* FeRuPbSrO₆ (F4̄3m): DFT-PBE spin polarisation near the Fermi level 32.36 %, largest spin moment on one atom 3.729 μB
* Au₃Pd, (111) film, about 9 Å thick, with iron in place of the outermost gold: DFT-PBEsol spin polarisation near the Fermi level -48.40 %, largest spin moment on one atom 2.966 μB
* Ni₂Fe₃ (C2/m): DFT-PBEsol (remark: doubtful) spin polarisation near the Fermi level -43.38 %
* Al₂LaCeSi₂ (Imm2): DFT-PBE spin polarisation near the Fermi level 78.13 %, largest spin moment on one atom 0.706 μB
* ScVTe10 (Amm2), sheet, 1 layer: DFT (LDA) spin polarisation near the Fermi level 45.58 %, largest spin moment on one atom 0.831 μB
* MnZn (Pm-3m): DFT-PBEsol (remark: doubtful) spin polarisation near the Fermi level -44.56 %
* CaMnBi2 (P4/nmm), (100) surface, 4.5 Å film: DFT (r2SCAN) (remark: not the ground state; doubtful) spin polarisation near the Fermi level -28.71 %
* inverse Heusler CoMn₂Si, neutral Co-site vacancy (VCo), 32-atom supercell: DFT-PBEsol (remark: doubtful: the average over energy may be far from the value at the Fermi level itself, and can even change the other way) spin polarisation near the Fermi level 67.13 %
* Co₆MoTa (Amm2): DFT (r2SCAN) (remark: doubtful) spin polarisation near the Fermi level -21.31 %, largest spin moment on one atom 0.739 μB
* CoFe₇ (I4/mmm), neutral Fe-site vacancy (VFe) (site 1 of 3), 32-atom supercell at -2.4% (001) epitaxial strain: DFT-PBEsol spin polarisation near the Fermi level 11.13 %, net spin moment of the cell 69.74 μB, largest spin moment on one atom 2.523 μB
* half-Heusler NiMnSb (F-43m), Cu substituting for Ni, 25% Cu: LDA (VWN) (remark: doubtful: the average over energy may be far from the value at the Fermi level itself, and can even change the other way) spin polarisation near the Fermi level 19.85 %
* Ni3Fe, (111) film, about 10 Å thick, with Pt for the outermost Ni: LDA (VWN) (remark: doubtful) spin polarisation near the Fermi level -48.96 %
* FeMn (Pm3̄m): DFT (r2SCAN) spin polarisation near the Fermi level 50.87 %, largest spin moment on one atom 2.018 μB
* MoTiS₃Te (P3m1): PBE+D3(BJ) (remark: doubtful) spin polarisation near the Fermi level 3.48 %
* VTiS₄ (P2/m), sheet, layer count 1: PBE+D3(BJ) (remark: doubtful) spin polarisation near the Fermi level 26.04 %, largest spin moment on one atom 0.437 μB
* MgAg3, (111) film, about 7 Å thick, with Ti for the outermost Mg: DFT-PBEsol spin polarisation near the Fermi level 55.41 %, largest spin moment on one atom 1.314 μB